DFT results

Crystal; System; Theory; Remark; Co 2p3/2 core-level shift with respect to the substrate line [eV]; Initial-state component of the Co 2p3/2 binding energy shift with respect to the substrate line [eV]; Final-state contribution to the Co 2p3/2 core-level shift relative to the substrate peak [eV]
CoSi2(111) (bare, Si-Co-Si termination); "surface Co atom (bonded to 7 Si, and to I of the adsorbate; 0.5 Å below the adsorbate-free surface's top heavy atom; one of 2 alike) beside intact adsorbed HfI4, 0.91 nm⁻² coverage"; r2SCAN ΔSCF on r2SCAN+rVV10 geometries; "its lab check passed, but had no case like this; at best metastable, as a reacted form is lower"; -0.24; -0.09; -0.15